First-principles data

We ran r²SCAN on orthorhombic MnNiSi and found that its shear modulus is 89 GPa and its Young's modulus E is 224 GPa.

When hexagonal Rb₂Te₂ (space group P-62m) is calculated with r2SCAN+D3, the shear modulus is 7 GPa and the Young's modulus E is 17 GPa.

We ran r²SCAN on TmRh3C (space group Pm-3m) and found that its shear modulus is 88 GPa and its Young's modulus E is 233 GPa.

We ran r²SCAN on Sc5SbTe4 (space group I4/m) and found that its shear modulus is 34 GPa and its Young's modulus E is 87 GPa.

When hexagonal MoP is calculated with r²SCAN, the shear modulus is 146 GPa and the Young's modulus E is 363 GPa.

When orthorhombic CaPd₂As (space group Pnma) is calculated with r²SCAN, the shear modulus is 32 GPa and the Young's modulus E is 86 GPa.

When SiSe (space group P21/c) is calculated with r2SCAN+rVV10, the shear modulus is 19 GPa and the Young's modulus E is 46 GPa.

We ran r²SCAN on tetragonal NiRhAs (space group P4/nmm) and found that its shear modulus is 72 GPa and its Young's modulus E is 193 GPa.